## gas-phase reaction Ca(Me-amd)2 + H2O → Ca(OH)(Me-amd) + HMe-amd, Me-amd: N,N'-dimethylacetamidinato
ωB97M-V//PBE0-D3(BJ) results
remark: not checked against measurements
reaction Gibbs free energy at 298 K and 1 bar: 20 kJ/mol
reaction Gibbs free energy at 500 K and 1 bar: 9 kJ/mol
reaction Gibbs free energy at 700 K and 1 bar: -2 kJ/mol